Compound  Space group  Method  Remark  Magnetic moment per atom [Bohr magnetons per atom]
tetragonal MnOs2Al3Ge2  P4/mmm, #123  r2SCAN  -  0.00
orthorhombic ordered K0.5Li0.5C  Pnma, #62  r2SCAN+rVV10  -  0.00
YCl2  P63/mmc  PBEsol  the magnetic order is undecided  0.00
tetragonal Cu2HgSiSe4  I-42m, #121  r2SCAN  -  0.00